DFT results

InAlPAs in R3m, -0.5% biaxial strain in the (0001) plane; MS2; computed minimum direct band gap 1.742 eV
monoclinic ordered Lu2Te1.5S1.5 in Pm, no. 6; DD-RSH-CAM; computed band gap E_g 1.84 eV
tetragonal KClF in I4/mmm, no. 139; mBJ; computed minimum direct band gap 4.501 eV
hexagonal Zr3Cu2NiGa3 in P-62m, no. 189; HISS; computed band gap E_g 0.00 eV
Pb3GeSSe3 in Cm, on the lattice of Pb3SnSSe3; DFT-r2SCAN (remark: without LO-TO splitting); highest optical phonon frequency at Γ 192 1/cm
zinc blende gallium nitride, +1.5% uniaxial strain along [111]; DD-PBE0; computed band gap E_g 2.87 eV [observed: unstrained GaN (zincblende, F-43m): band gap 3.3 eV (low temperature)]
monoclinic KSnFI2 in P21/m, no. 11, +3% biaxial strain in the (001) plane, other dimensions held; Hartree-Fock; computed minimum direct band gap 8.634 eV
tetragonal W5TaAl2 in P-4m2, no. 115; DFT-HSE06; electronic DOS in a window of about ±0.2 eV centered on the Fermi energy 0.239 states/eV per atom
ZrTi3B4 in Pmm2; PET-OMat-S (machine-learned potential); bulk modulus B 179 GPa
tetragonal AgAlSnS4 in I-4, no. 82; DFT (LDA); electron effective mass 0.24 m_e
PbSi5C6 in P31m; DFT-PBEsol (remark: without LO-TO splitting); highest optical phonon frequency at Γ 877 1/cm
triclinic ZnTaVO6 in P1, no. 1, +3% biaxial strain in the (001) plane; PBEsol+DMFT; maximum long-time d-shell magnetic moment in the paramagnetic phase 0.031 μ_B; maximum equal-time d-shell moment 1.479 μ_B
monoclinic HfPtS2Se2 in C2/m, no. 12; r2SCAN+rVV10; avg. NN distance at the Hf site (6 neighbors) 2.615 angstrom
3R-niobium disulfide; vdW-DF3-opt2; volume per atom 19.1 Å³ per atom
trigonal BaTiP2O8 in P-3m1, no. 164; SevenNet-0+D3(BJ) (machine-learned potential); Hill shear modulus 40.48 GPa; Hill-averaged Young's modulus 102.6 GPa; elastic stiffness constant C11 168.8 GPa; elastic stiffness constant C12 90.29 GPa; elastic stiffness constant C13 33.72 GPa; elastic stiffness constant C33 81.36 GPa
chalcopyrite CuAlSe2 in I-42d; r2SCAN+SOC; formation energy per atom -0.75 eV atom⁻¹